r²SCAN run on CsAg2IBrCl (Pmmn), 2 + 2 superlattice finished: average distance from I to its 2 nearest neighbors = 2.784 Å